Calculated properties

r²SCAN+rVV10 with HSE06 band edges gives F_O in ZrOTe (P4/nmm, No. 129) (in the growth regime where the defect forms most readily) (remark: further charges may be stable) a formation energy with the Fermi level at midgap of 0.47 eV. r²SCAN with HSE06 band edges gives In_Nb in double perovskite NbInBa2O6 (in the growth regime where the defect forms most readily) (remark: further charges may be stable) a formation energy with the Fermi level at midgap of -0.70 eV. r²SCAN+rVV10 with HSE06 band edges predicts that Mn_In in tetragonal InAgSe2 (in the growth regime where the defect forms most readily) (remark: further charges may be stable) has a formation energy with the Fermi level at midgap of 0.57 eV. r²SCAN with HSE06 band edges gives Nb_Ti in antiferrodistortive TiSrO3 (in the growth regime where the defect forms most readily) (remark: further charges may be stable; By its imaginary polar vibration the perfect crystal would distort at 0 K, and these numbers are for the undistorted form) a formation energy with the Fermi level at midgap of -1.56 eV. r²SCAN with HSE06 band edges predicts that Nb on Zr's site in HfZr3O8 (P1) (site 1a at 0.53 1.0 0.5, in the growth that favours it most) has a formation energy with the Fermi level at midgap of -0.69 eV. r²SCAN with HSE06 band edges gives vanadium on the germanium site in Ag2GeO3 (P2_12_12_1, No. 19) (in equilibrium with the host's decomposition products) a formation energy with the Fermi level at midgap of 0.40 eV. r²SCAN with HSE06 band edges predicts that Mn_Zn in BeZn4S5 (I-4m2, No. 119) (4e position (0, 0, 0.2), grown under conditions most conducive to this defect) (remark: further charges may be stable) has a formation energy with the Fermi level at midgap of 0.16 eV. r²SCAN with HSE06 band edges predicts that Ba_K in Cd2K3SbO6 (C2/m, No. 12) (at (0, 0.32, 0), Wyckoff 4g, synthesis conditions most conducive to this defect) has a formation energy with the Fermi level at midgap of -0.07 eV. r²SCAN with HSE06 band edges predicts that Zr_i in Zr7Ba2O16 (R-3, No. 148) (in the growth regime where the defect forms most readily) (remark: further charges may be stable) has a formation energy with the Fermi level at midgap of -1.56 eV. r²SCAN with HSE06 band edges gives Cl on O's site in NiAs-type BaO (P63/mmc) (in the growth that favours it most) (remark: further charges may be stable) a formation energy with the Fermi level at midgap of -0.20 eV. r²SCAN with HSE06 band edges gives Al on Ge's site in CaMgGe2O6 (C2/c) (in the growth that favours it most) a formation energy with the Fermi level at midgap of 1.07 eV. r²SCAN with HSE06 band edges predicts that Cl on O's site in MgCdO2 (R3m) (site 3a at 0 0 0.37, in the growth that favours it most) (remark: further charges may be stable) has a formation energy with the Fermi level at midgap of -0.13 eV.